Simulation summary

[r2SCAN on HSE06 geometries] m-HfO2, defect pair of N replacing O and Ca replacing Hf (NO–CaHf), charge -2, spin 1/2, on the O site with 4 Hf at a mean 2.20 Å, about C1 symmetry, nucleus: O with 3 Hf at 2.11 to 2.16 Å and 1 Ca at 2.28 Å, 2.76 Å from the atom with the most spin: nuclear quadrupole coupling constant of ¹⁷O = 1.62 MHz, local spin population from Voronoi analysis = 0.023 electrons